Computed values

Crystal & Space group & Theory & Remark & Result \\
\hline
Na4MnTeO6 & C2 & r2SCAN+U & - & m*h,b 20 m_0; m* of holes at 4° from the a-axis 22 m_0 \\
Ba2Ag4Zn3Al & P-4m2 & r2SCAN & metallic, and in good metals electrons carry most of the heat & B/G 4.86; vl 3.17 km s⁻¹; transverse speed of sound 1.27 km s⁻¹; mean sound speed 1.44 km s⁻¹; ΘD 150 K; minimum phonon thermal conductivity 0.39 W m-1 K-1 \\
BaIn2Ge2 & P-3m1 & r2SCAN & - & Ba 5p orbital occupancy per atom 5.9; centroid of the occupied Ba 5p PDOS (EF = 0) -13.89 eV; In 5s orbital occupancy per atom 1.1; centroid of the occupied In 5s PDOS (EF = 0) -5.96 eV; In 5p orbital occupancy per atom 1.8; centroid of the occupied In 5p PDOS (EF = 0) -3.96 eV \\
ZrTa4Ir5 & P4/mmm & r2SCAN & - & Zr 4d orbital occupancy per atom 3.1; centroid of the occupied Zr 4d PDOS (EF = 0) -2.56 eV; Ta 5d orbital occupancy per atom 3.9; centroid of the occupied Ta 5d PDOS (EF = 0) -3.06 eV; Ir 5d orbital occupancy per atom 7.9; centroid of the occupied Ir 5d PDOS (EF = 0) -3.40 eV \\
LaPdSn4 & Cmcm & r2SCAN & - & ε2^inter(3 eV) 13; ε2^inter(5 eV) 5.9 \\
Y2VNi9 & P4/mmm & r2SCAN & - & wavelength of the reflectance dip 700 nm; reflectance R(λ_dip) 56 % \\
Na2Cu(CO3)(PO4) & P21/m & r2SCAN & - & energy above hull (E_hull) 7 meV/atom; cohesive energy per atom 4.88 eV per atom; theoretical density 3.04 g/cc \\
magnesium cyanamide & I-42d & HSE06 & - & calculated minimum direct energy gap 5.74 eV; bandgap calculated with spin–orbit coupling (SOC) 5.46 eV \\
TiTa2W3 & P4/mmm & r2SCAN & - & mean Ti Bader volume 10.0 Å³; mean Ta Bader volume 14.7 Å³; mean W Bader volume 19.9 Å³ \\
Y4Nb2Al3C3 & C2/c & r2SCAN & - & centroid of the occupied C 2p PDOS (EF = 0) -2.83 eV \\
Rb3Ca2UTe6 & C2/m & r2SCAN+rVV10 & - & energy above hull (E_hull) 0.0 meV/atom; cohesive energy per atom 3.76 eV per atom; theoretical density 4.92 g/cc; energy of formation including the spin-orbit interaction -1.435 eV per atom \\
Ba2YTaS6 & R-3m & r2SCAN with spin–orbit coupling & - & valence-band spin splitting 0.00 meV; spin-splitting coefficient αVB 0.00 eV Å; spin-splitting energy ΔE (CB) 0.00 meV; linear spin-splitting coefficient of the conduction band 0.00 eV Å \\
MgAlB4 & Immm & r2SCAN & - & volume 8.9 Å³ per atom \\
B2 HfPt & Pm-3m & r2SCAN & - & mean Hf Bader volume 13.0 Å³; mean Pt Bader volume 23.4 Å³ \\
C13H14N2O5S & P-1 & r2SCAN+rVV10 & - & average Bader charge of C 0.43 e; average Bader charge of H 0.23 e; average Bader charge of O -1.23 e; average Bader charge of N -1.29 e; average Bader charge of S -0.01 e \\
Rb3La2CeS6 & C2/m & r2SCAN+rVV10 shifted to the HSE06 gap & - & lowest photon energy with direct absorption coefficient α_dir ≥ 1 μm⁻¹ 3.18 eV; calculated blueshift of the absorption onset from the bandgap 0.13 eV; lowest photon energy with direct absorption coefficient α_dir ≥ 10 μm⁻¹ 5.37 eV; α at 589 nm (direct transitions only) 0.00 per μm; photovoltaic efficiency limit of a 0.5 μm film from direct optical transitions 1.9 % \\